Simulation summary

With HSE06, we obtain for Zr on Si's site next to interstitial Cu in α-quartz SiO2 [P3221] (charge 0, spin 1/2, about C1 symmetry, nucleus: O with 2 Si at 1.63 to 1.64 Å and 1 Cu at 2.13 Å, 2.13 Å from the atom with the most spin) (remark: this charge is never the stable one) a p contribution to the site's PAW-sphere spin magnetisation of 0.009 electrons.
Calculations on β-Ga2O3 (C2/m) with Ta on 4.17% of the Ga sites (1.6×10²¹ cm⁻³) (periodic array of neutral dopants, site beside 6 O, at the undoped r2SCAN lattice, site symmetry m, no spin-orbit coupling) with r2SCAN (remark: not checked against measurements) yield a Ta contribution to the conduction band minimum of 4.9 % and a CB edge exchange splitting (minority spin minus majority spin) of 0.055 eV.
Calculations on a 5-atom Pd cluster on bare GaAs(110) (unreacted with the surface) with r²SCAN+rVV10 (remark: this method missed its lab check; an atom lies within the surface; a larger cell may hold a lower, longer shape; rests on an intact structure that is metastable against reacting with the surface; the flat form isn't level) yield an energy difference between heaped or upright and flat-lying structures (former minus latter) of -0.06 eV.
With r²SCAN+rVV10, we obtain for a Si dangling bond back-bonded to three O atoms near the interface of SiO$_2$ on Si$_{0.75}$Ge$_{0.25}$(110) strained to Si (4.3 Å into the amorphous SiO2 from interface 2, total charge 0, reaction: Si-H + HF → Si-F + H2) (remark: one path at one site in one model; the products have a lower arrangement; not checked against measurements) a reverse activation energy of 2.43 eV and a reaction energy, ΔE of -0.88 eV.
Calculations on Ta on Hf's site next to a vacancy of Hf in HfZrO4 [Pc] (polar orthorhombic phase, Hf and Zr in alternate (001) planes, charge -3, atom: Ta with 7 O at 1.97 to 2.19 Å, part of the defect) with r2SCAN yield a QTAIM atomic charge of Ta in the ground state of 2.92 e.
With harmonic transition-state theory on rev-vdW-DF2, we obtain for the reaction BH3* → BH2* + H* on Ru(0001) precovered with 1.3 hfac per nm² (1.59 nm² cell, hfac: hexafluoroacetylacetonate) (remark: this method missed its lab check on clean surfaces' barriers) a log10(k$_f$/s⁻¹) at 200 °C of 10.9, a log10(k$_f$/s⁻¹) at 300 °C of 11.4, a log10(k$_f$/s⁻¹) at 400 °C of 11.7 and a base-10 logarithm of the per-site reverse rate constant in s⁻¹ at 300 °C and unit coverages of 11.5.
Calculations on an antiparallel-stacked PtS$_2$ bilayer (interlayer sliding, AbC AcB → AbC BaC) (under a vertical pressure of 2 GPa, sites lettered from the bottom, anions in capitals) with rev-vdW-DF2 (remark: not checked against measurements; this method probably binds layers somewhat too strongly) yield an interlayer sliding barrier of 42.78 meV per unit cell and an interlayer sliding barrier per unit area of 3.928 meV/Å^2.
With rev-vdW-DF2, we obtain for single-layer WSe$_2$ stacked on polar single-layer CuBiP$_2$Se$_6$ (2×2 on 1×1 cells, the polar layer strained to fit, the polar layer's dipole away from WSe2, which lies on its side without the Cu) (remark: not checked against measurements) a valence-band maximum (VBM) vs. vacuum above the slab of -5.327 eV and a CBM vs. vacuum (top surface) of -4.798 eV.